{"compound": "triclinic Cd16InGe8Si8P31", "space_group": "P1", "method": "r2SCANh", "formation energy from the elements [eV atom⁻¹]": -0.21}
{"compound": "Cu3In2", "space_group": "P-3m1", "method": "r2SCAN", "total magnetic moment per atom [μB/atom]": 0.00}